DFT results

Bi2Cu2Al2S3Cl8 (space group P63/m, #176) by r2SCAN+rVV10 => average volume per atom 25 Å^3/atom
ZrV4Mn5 (space group P4/mmm, #123) by r2SCAN meta-GGA => DOS(EF) 0.65 per eV per atom
GaAl2 (space group Pnma, #62) by r2SCAN meta-GGA => real permittivity ε′ at 633 nm -61, ε″(633 nm) 27
ScZr5N4 (space group C2/m, #12) by r2SCAN meta-GGA => Sc 3d PDOS per atom integrated over occupied states 1.6, occupied Sc 3d band center relative to the Fermi level -3.55 eV, Zr 4d PDOS per atom integrated over occupied states 2.7, occupied Zr 4d band center relative to the Fermi level -2.53 eV, N 2p PDOS per atom integrated over occupied states 4.1, occupied N 2p band center relative to the Fermi level -4.82 eV
CuPt-ordered InAs0.5P0.5 by r2SCAN+rVV10 => electron effective mass in the ab plane 0.048 m₀, effective mass of electrons along the crystallographic c axis 0.052 m₀
BaCu3In2 (space group Cmcm, #63) by r2SCAN meta-GGA => free-carrier plasma energy without interband screening 3.64 eV, lowest principal unscreened plasma frequency 2.91 eV, lowest plasmon energy ħω_pl 10.52 eV, −ε′/ε″ (633 nm) 0.45, absorptance averaged over the solar spectrum in the opaque limit 35 %, luminous transmittance T_lum for a 10 nm thin film 26 %
MgF2 (magnesium difluoride) (space group Imma, #74) by r2SCAN shifted to the HSE06 gap => RI (long-wavelength limit) 1.25, ε_inf 1.55, n(589 nm) 1.25, birefringence Δn at long wavelengths 0.004, double refraction for 589 nm light 0.005, Abbe number 110; vs experiment: MgF2 (P42/mnm): refractive index 1.37 (infrared range), size of the birefringence 0.012 (single crystal, at 589.3 nm); MgF2 (rutile, P42/mnm): electronic permittivity 1.9
ordered Zr0.5Ti1.5Co (space group Cmcm, #63) by r2SCAN meta-GGA => magnitude of CQ(Co) 37.5 MHz, highest Co NQR frequency 7.86 MHz